DFT results

formula  space group  system  functional  remark  isotropic ¹¹⁹Sn hyperfine coupling a [MHz]  axial ¹¹⁹Sn hyperfine coupling b (A∥ = a + 2b) [MHz]
rutile SnO2  P42/mnm  N on O's site, charge +2, spin 1/2, about C1 symmetry, nucleus: Sn with 5 O at 2.02 to 2.06 Å and 1 N at 2.25 Å, 2.25 Å from the atom with the most spin  PBEsol on HSE06 geometries  this charge is never the stable one; the isotropic part lacks core polarization  185  4.12